Computed values

With PET-OMAD-S (machine-learned potential), we obtain for BeCd2Se3 (I-4m2) a volume of 24 Å³/atom.